PBEsol+SOC gives the (100) facet of UCoP2 (P4/nmm, tetragonal) (7.3 Å thick film) (remark: doubtful) a WF of 4.1 eV.
HSE06 hybrid DFT gives the (100) facet of YTe2 (P4/nmm, tetragonal) (11.0 Å thick film) a WF of 5.6 eV.
DFT (PBEsol) gives the (10-10) facet of Sc4RhPd2Au (R-3m, rhombohedral) (4.0 Å thick film) a WF of 3.3 eV.
HSE06 hybrid DFT predicts that a (100) thin film of Ta7Mo (~9 Å slab cut parallel to {110} of the cubic parent structure, with Mn occupying the outermost Mo sites) has a WF of 4.8 eV.
HSEsol predicts that the (100) surface of LaRuNAs (P4/nmm) (6.1 Å film) has a WF of 3.4 eV.
HSE06 hybrid DFT gives the (001) facet of Hf2Ta3 (C2/m, monoclinic) (11.6 Å thick film) a WF of 3.3 eV.
HSE06 hybrid DFT predicts that the (100) facet of YFe4Ge2 (P42/mnm, tetragonal) (3.6 Å thick film) (remark: doubtful) has a WF of 4.3 eV.
DFT (PBEsol) gives the (001) facet of Pb8Te (I4/mmm, tetragonal) (7.5 Å thick film) a WF of 3.9 eV.
vdW-DF3-opt1 gives the (110) facet of ordered Hf0.5Ti1.5Cu (P4mm, tetragonal) (8.4 Å thick film) a WF of 4.2 eV.
HSEsol gives the (11-20) facet of LaRhGe (P63/mmc, hexagonal) (8.5 Å thick film) a WF of 3.9 eV.
HSE06 hybrid DFT predicts that the (0001) surface of Co3PtNi3 (P63/m) (10.2 Å film) (remark: doubtful) has a WF of 4.4 eV.
HSE06 hybrid DFT gives the (10-10) facet of TaRuCo (P63/mmc, hexagonal) (3.6 Å thick film) a WF of 4.2 eV.
HSE06 hybrid DFT gives a (110) thin film of Ta4VMo (about 9 Å thick, with niobium in place of the outermost vanadium) a WF of 4.9 eV.
HSE12 predicts that the (110) facet of Y4ScCu5 (P4/mmm, tetragonal) (9.6 Å thick film) has a WF of 3.3 eV.
DFT (PBEsol) gives the (11-20) surface of Hf2VCN2 (P3m1) (9.4 Å film) a WF of 3.3 eV.
r2SCAN+D3(BJ) predicts that the (11-20) facet of AgIn3 (P-6m2, hexagonal) (6.5 Å thick film) (remark: doubtful: the cells may differ in a second way, such as a distortion that only some of them made, so their differences needn't come from the stated change) has a WF of 4.0 eV.
r2SCAN+rVV10 gives the (110) facet of L10 NiFe (5.2 Å thick film) a WF of 4.7 eV.
BEEF-vdW gives the (010) facet of Ca6AuZn5 (Cmmm, orthorhombic) (15.3 Å thick film) a WF of 3.3 eV.
DFT (PBEsol) gives the (110) facet of VSnO4 (I41md, tetragonal) (9.2 Å thick film) (remark: doubtful) a WF of 5.6 eV.
HSE06 hybrid DFT predicts that the (010) facet of Y2Ni2Ga (Immm, orthorhombic) (5.3 Å thick film) has a WF of 3.5 eV.
DFT (PBEsol) predicts that the (010) facet of Pt5PdGe2Si (Amm2, orthorhombic) (22.8 Å thick film) has a WF of 5.1 eV.
optPBE-vdW predicts that the (101) facet of ordered W0.1Mo0.9 (P4/mmm, tetragonal) (9.2 Å thick film) has a WF of 4.0 eV.
HSE06 hybrid DFT gives the (11-20) facet of LaYPS (R3m, rhombohedral) (6.1 Å thick film) a WF of 2.9 eV.
r2SCAN meta-GGA predicts that the (100) facet of ZrTiSn (I4/mmm, tetragonal) (4.0 Å thick film) (remark: doubtful) has a WF of 3.9 eV.